{"compound": "Fe4Co5", "space_group": "No. 139", "method": "DFT-r2SCAN", "shear modulus μ [GPa]": 111, "tensile modulus [GPa]": 281}
{"compound": "Ca7Zr4TiO16", "space_group": "No. 8", "method": "DFT-r2SCAN", "remark": "the magnetic order is undecided", "largest local moment [μB]": 1.28, "μ_0M_s [T]": 0.06, "min(E_non-FM) − EFM [meV per magnetic atom]": -2}